{"formula": "trigonal Ca₃Au₂", "sg": "P3̄m1", "xc": "r2SCAN+SOC", "average volume per atom [Å³ per atom]": 27.5}
{"formula": "trigonal Zn₂Cd₄SeTe₅", "sg": "P3m1", "xc": "r²SCAN", "average volume per atom [Å³ per atom]": 31.9}